Simulation summary

HISS gives triclinic ZnCoP2O7 (P1, No. 1) a calculated band-gap energy of 6.40 eV.